Simulation summary

a lone Cu ad-atom on W(100) was studied in r2SCAN+rVV10 (remark: this method missed its lab check on metal adatoms; the program warned about an electronic state; the slab's magnetism may be an artefact), where its Ead, free-atom reference (negative for exothermic adsorption) equals -4.326 eV.